Calculated properties

## isolated Ta(ads) at step B (triangular microfacet) of Pt(111)
RPBE results
remark: the same calculation in r2SCAN+rVV10 missed its lab check on metal adatoms; the adatom is metastable, as it's lower once it enters or rearranges the surface; the program warned about an electronic state
adsorption energy of the adatom attached to the step from the lower terrace, free-atom reference (negative = bound): -8.472 eV

## O_i in a-In-Zn-O (In:Zn = 1:3), at a site where it rests at charge 0 as a peroxide ion, with O bonded to Zn at 1.98 Å, Zn at 2.00 Å, and O bonded to Zn at 1.99 Å, In at 2.14 Å
HISS results
remark: a learned potential made the glass; not checked against measurements, and a related check on crystals missed; a single hole may be bound too weakly; one site in one model; includes a lasting rearrangement of the glass
effective correlation energy U_eff: -1.37 eV

## amorphous gallium zinc oxide with an atomic Ga:Zn ratio of 1:2, O atom (bonded to 1 Ga and 2 Zn; to 2 Ga and 2 Zn without the defect; 3.40 Å from the defect) at an O vacancy (charge 0; the missing O was bonded to 2 Ga and 1 Zn; nearest metals Zn at 1.5 Å, Ga at 1.9 Å, Ga at 2.4 Å, Zn at 3.2 Å and Zn at 3.4 Å)
r2SCAN results
remark: such values missed their lab check; a learned potential made the glass
¹⁷O quadrupole coupling C_Q (eQV_zz/h): 3.42 MHz
electric-field-gradient (EFG) asymmetry η: 0.56

## reaction Ir(CH2CHCH2)(CO)3(g) + 7/2 H2(g) → Ir(s) + 3 CO(g) + 3 CH4(g)
optB88-vdW//rev-vdW-DF2 results
remark: this method missed its lab check, putting depositions too far uphill
E_elec(products) − E_elec(reactants): -1.49 eV
ΔG_rxn (200 °C, each gas at 1 bar): -2.30 eV
ΔG_rxn (300 °C, each gas at 1 bar): -2.54 eV
ΔG_rxn (400 °C, each gas at 1 bar): -2.76 eV

## N-decorated V_O near the interface between the (001) face of monoclinic HfO₂ and amorphous SiO₂, 0.6 Å into the amorphous SiO2 from interface 1
TASK results
remark: one site in one model; the defect moves or rebonds away from this site; includes a wider rearrangement of the stack; the same calculation in HSE06 missed its lab check
Et − EV (+1/-1, m-HfO₂): 1.94 eV

## zinc sulfide in F4̄3m, no. 216, in shear on (111) along [11-2], other stresses relaxed
PBEsol results
true shear stress at a shear strain of 21%: 3.71 GPa
true shear stress at a shear strain of 24.5%: 4.04 GPa
true shear stress at a shear strain of 28%: 4.32 GPa
true shear stress at a shear strain of 31.5%: 4.57 GPa
true shear stress at a shear strain of 35%: 4.80 GPa
true shear stress at a shear strain of 38.5%: 5.01 GPa

## monoclinic HfO2 in P21/c, In on Hf's site next to interstitial H, net spin 1 μB at charge -1 and 0 μB at charge -2, in a metastable form at charge -1
DD-r2SCAN results
remark: one charge is never the lowest (negative U); the pair isn't bound at some charges; such values missed their lab check
luminescence band width at 0 K for capture of an electron by the defect with charge -1: 0.66 eV

## Rh_4/h-La₂O₃(0001) (bare), lowest form found, unreacted with the surface
rev-vdW-DF2 results
remark: the same calculation in r2SCAN+rVV10 missed its lab check
average adatom–adatom binding energy per atom of the cluster, isolated-adatom reference (positive = attractive): 1.22 eV
reaction energy for cluster(N) → cluster(N−1) + isolated adatom, all adsorbed: 2.34 eV
E/atom above the bulk metal: 2.21 eV
per-atom atomisation energy of the adsorbed cluster into gas-phase atoms, leaving the clean slab: 3.90 eV
ΔE of fission into supported clusters of size 2 and 2: 2.80 eV

## non-crystalline Ga₂O₃, O atom (bonded to 4 Ga; 2.77 Å from the defect) at interstitial H (charge -1; as H on metal; nearest metals Ga at 1.6 Å, Ga at 2.8 Å, Ga at 2.9 Å, Ga at 3.0 Å and Ga at 3.2 Å)
r2SCAN results
remark: such values missed their lab check; a learned potential made the glass; usually not the lowest form at this charge
¹⁷O quadrupole coupling C_Q (eQV_zz/h): 1.79 MHz
electric-field-gradient (EFG) asymmetry η: 0.70

## OH⁻-induced splitting of the Ti–N bond in the oxidized titanium nitride surface model TiF₃-NHTi(OH)₃ under aqueous conditions, 3 further explicit waters, etchant at 1 mol/L, hydrolysis
PBE0-D3(BJ)/SMD//B3LYP-D4 results
remark: this method missed its lab check; includes the metal's uptake of water; the metal may hold too few waters; forms with a further bridge, which can be much lower, were left out
ΔG of the reactant complex vs. separated reactants (25 °C): -119.9 kJ/mol
Gibbs free energy of the product complex relative to the separated reactants at 25 °C: -170.6 kJ/mol

## SiMe3Cl adsorbed on hydroxylated monoclinic ZrO2(-111), with 2.3 terminal OH, 2.3 bridging OH and 2.3 H2O per nm², coverage 0.75 per nm², intact
rev-vdW-DF2//r2SCAN+rVV10 results
remark: not checked against measurements; at best metastable, as a reacted form is lower in r2SCAN+rVV10
ΔE_ads (negative means binding): -0.56 eV

## elementary step SiH₃CH₃* → CH₃* + SiH₃* over Mo/Si-terminated MoSi₂(110) (tetragonal phase)
RPBE//rev-vdW-DF2 results
remark: not checked against measurements
reaction energy for separately adsorbed reactants and products: 0.59 eV

## zirconium disilicide in Cmcm, no. 63, vacancy-assisted Bi migration, on Si's site, paired with a vacancy of Si, axes c < a < b
RPBE on r2SCAN geometries results
remark: not checked against measurements
vacancy–solute binding energy, positive for attraction: 0.42 eV

## amorphous Ga-Zn oxide (Ga:Zn = 1:5), Zn atom (bonded to 4 O; 3.85 Å from the defect) at an O vacancy (charge +2; the missing O was bonded to 1 Ga and 2 Zn; nearest metals Ga at 2.4 Å, Zn at 2.7 Å, Zn at 2.7 Å, Zn at 2.7 Å and Zn at 2.8 Å)
r2SCAN results
remark: not checked against measurements; a learned potential made the glass; without the cell's charged background, about 0.2 eV higher per unit of positive charge; with the core hole its sign may differ
initial-state contribution to the Zn 1s binding energy shift from the average over Zn atoms in the defect-free film: 0.20 eV
initial-state chemical shift of the Zn 1s XPS binding energy from the same atom's defect-free value: 0.12 eV

## amorphous Ga-Zn oxide (Ga:Zn = 5:1), Zn atom (bonded to 4 O; 3.70 Å from the defect) at interstitial H (charge -1; as a hydroxyl; nearest metals Ga at 2.3 Å, Ga at 2.6 Å, Ga at 2.7 Å, Zn at 3.0 Å and Ga at 3.2 Å)
LAK on r2SCAN geometries results
remark: such values missed their lab check; a learned potential made the glass; metals trap two of the electrons; includes a lasting rearrangement of the glass
electric quadrupole interaction constant C_Q(⁶⁷Zn): -20.0 MHz

## gaseous Y(NH2)2, name: diamidoyttrium
binary-encounter-Bethe (BEB) theory on G0W0 levels//ωB97X-D3(BJ) results
remark: not checked against measurements
electron-impact ionization rate constant (Maxwellian EEDF, Te = 2 eV): 2.7e-15 m³/s
electron-impact ionization rate constant (Maxwellian EEDF, Te = 3 eV): 1e-14 m³/s
electron-impact ionization rate constant (Maxwellian EEDF, Te = 5 eV): 3.7e-14 m³/s
electron-impact ionization rate constant (Maxwellian EEDF, Te = 10 eV): 1.2e-13 m³/s

## cobalt disilicide in Fm3̄m, no. 225, Cl randomly substituted for Co, 12.1 per 100 lattice sites, or 36% of the Co sites
PBEsol results
remark: the lattice partly rebuilt itself on relaxing; a cell changed shape, which a film might not allow; not fully relaxed
typical spacing from one chlorine atom to the closest other chlorine atom: 3.09 angstrom
typical distance d(Cl–Co) to the closest Co atom: 3.38 angstrom
typical distance d(Cl–Si) to the closest Si atom: 2.23 angstrom
typical spacing from one cobalt atom to the closest other cobalt atom: 3.70 angstrom
typical distance d(Co–Si) to the closest Si atom: 2.22 angstrom
typical spacing from one silicon atom to the closest other silicon atom: 2.42 angstrom

## CdTe (space group F-43m) doped with 4.5×10²⁰ cm⁻³ As occupying 3.12% of the Te sublattice, periodic array of neutral dopants, at the undoped r2SCAN+rVV10 lattice, no spin-orbit coupling
LAK on r2SCAN geometries results
remark: not checked against measurements
number of mobile holes per impurity atom: 1

## α-Al2O3 in R-3c, interstitial W, charge +2, spin 1, about S6 symmetry, nucleus: O with 4 Al at 1.81 to 1.98 Å, 4.47 Å from the atom with the most spin, mean of 6 alike
r2SCAN on HSE06 geometries results
remark: in a test radical the isotropic part was over 25% off the all-electron value
Fermi contact hyperfine coupling a_iso of ¹⁷O: -0.40 MHz
anisotropic ¹⁷O hyperfine coupling constant b (A∥ = a + 2b): -0.18 MHz

## intermediate in the aqueous cleavage of the Si-C bond of SiF3-CH2SiH3 (a cluster model of SiC or SiCO) by HF with H3O⁺, 3 further explicit waters, etchant at 1 mol/L, its parts already together, associative path; at this point: adduct
ωB97M-V/SMD//B3LYP-D4 results
Wiberg bond index (WBI) for the Si-C bond to the departing group: 0.79
q_IAO(central Si): 1.94 e
charge of the departing C atom in the intrinsic atomic orbital basis: -1.13 e

## initially bare NbN(100), after replacing 5.2 N per nm² by 3 F each, reaction N(surface) + 3 HF(g) → 3 F(surface) + NH3(g), 0.78 nm² cell
r2SCAN+rVV10 results
remark: not checked against measurements; a rebuilt layer, which a real surface needn't reach; the slab may be too thin
average reaction energy from zero to this coverage: -3.23 eV
mean differential reaction energy over the coverage step from 2.6 per nm² to this coverage: -2.67 eV

## amorphous indium zinc oxide with an atomic In:Zn ratio of 1:5, O atom (neighbours Zn at 1.95 Å (which has 4 O), Zn at 2.01 Å (4 O), Zn at 2.01 Å (4 O), In at 2.19 Å (5 O)), defect-free, quenched sample 2, 1 eV broadening, energy scale calibrated to ZnO's measured peak
r2SCAN with a full core hole results
remark: such values missed their lab check; a learned potential made the glass
O K-edge absorption threshold (taken at a cross-section of 0.25 Mb): 531.85 eV
O K-edge XAS centroid (528–548 eV): 538.67 eV
location of the 1st of 4 maxima in the O K-edge absorption cross-section: 534.2 eV
O K-edge absorption peak energy (2nd of 4 peaks): 536.3 eV
oxygen K-edge NEXAFS peak position (3rd peak out of 4): 541.0 eV
oxygen K-edge absorption peak energy (4th of 4 peaks): 545.6 eV

## InAs (F-43m) with Pb on 1.56% of the In sites (2.8×10²⁰ cm⁻³), periodic array of neutral dopants, at the undoped r2SCAN+rVV10 lattice, no spin-orbit coupling
TASK on r2SCAN geometries results
remark: not checked against measurements; dopant states pin the Fermi level, so the carrier count is an estimate
atom-projected weight of Pb at the conduction band edge EC: 8.2 %
Ec(minority spin) − Ec(majority spin): 0.099 eV

## 5-layer stack of InSe in AbbA BccB CaaC AbbA CaaC stacking, sites lettered from the bottom, anions in capitals
r2SCAN+rVV10 results
remark: not checked against measurements
V_5 − V_4 (mean electrostatic potential at each layer's atoms, layers numbered from the bottom): -12.3 mV
interlayer electron transfer from layer 4 up to layer 5: -0.23 ×10¹² cm⁻²